transition-state theory on rev-vdW-DF2//r2SCAN+rVV10 run on amorphous HfO2 with 6.7 OH per nm², reaction Mo(cht)(CO)3 → Mo(cht)(CO)2* + CO (Mo(cht)(CO)3 = tricarbonyl(cycloheptatriene)molybdenum), 1.19 nm² cell, gas at 10 Pa (remark: not checked against measurements; one patch of a glass that a learned potential made) finished: Arrhenius activation energy for desorption of the gaseous product at 250 °C = 0.12 eV, log10[k_des(product) (s⁻¹)] at 250 °C = 12.8
transition-state theory on r2SCAN+rVV10 run on amorphous SiO₂ with 4.1 OH/nm², reaction [C8H17O3P]H* + Ru(EtCp)2 → [C8H17O3P]Ru(EtCp)* + EtCpH (Ru(EtCp)2 = bis(ethylcyclopentadienyl)ruthenium) at a full inhibitor layer of octylphosphonic acid (bound by OctPO3H2 + OH* → PC8H18O3* + H2O; 4.1 per nm²), less one molecule per cell,, 1.45 nm² periodic slab, gas held at 10 Pa (remark: not checked against measurements; one patch of a glass that a learned potential made; the reference layer relaxed to a lower form; the separated products may be too high; the slab has a lower form; with estimated vibrations) finished: Arrhenius activation energy for desorption of the gaseous product at 250 °C = 1.58 eV, log10 of the prefactor of desorption of the gaseous product in s⁻¹ at 250 °C = 20.5, log10[k_des(product) (s⁻¹)] at 250 °C = 5.2